crystal  space group  functional  shear elastic modulus [GPa]  Young's modulus [GPa]
Ge1 Pd2  No. 139  r2SCAN  40  109
Ga2 Ge1 Li2 S6  No. 43  r2SCAN  18  47
Ba3 Ge2 Zn1  No. 62  r²SCAN+rVV10  14  35
Ca1 Co16 Ge8 Ti7  No. 225  r2SCAN  93  238
Bi1 Ir1 Sb1  No. 14  r2SCAN  69  172
LaLuIr4  F-43m  r2SCAN  74  197
Al1 Ca1 Pt2 Si1  No. 129  r2SCAN  22  61
KSr2Si4O10F  P-1  r2SCAN  36  92
Bi4 Dy5 Te1  No. 87  r²SCAN+rVV10  40  99
Al1 Cu1 Li1 Mg1  No. 216  r2SCAN  33.6  85.6
Ga2 Ge1 S1  No. 122  r2SCAN  38  96
Ba1 Bi1 Pt2 Sn1  No. 11  r2SCAN  23  63
Cu2 Hg1 S4 Si1  No. 121  r²SCAN+rVV10  30  80
Cr3 Li1 O8  No. 58  r²SCAN+U  45  107
Mg2ZnSe2S  Cmc21  r²SCAN+rVV10  21  56
TiNi6Ge  P4/mmm  r2SCAN  100  260
Be1 Se1  No. 194  r2SCAN  21  60
Y6Ni2Pt  Immm  r2SCAN  26  70
rhombohedral CrBr3  -  r²SCAN+rVV10  13  33
Na32Mn7NbO32  P1  r²SCAN+U  27  70
Al1 Cu1 Ge1 S4  No. 82  r²SCAN+rVV10  31  79
Cu1 Ir1 Nd2  No. 11  r2SCAN  24  67
In1 Mg1 Ni1  No. 70  PBEsol  39  101
K2 N2 Si1  No. 72  r2SCAN  21  55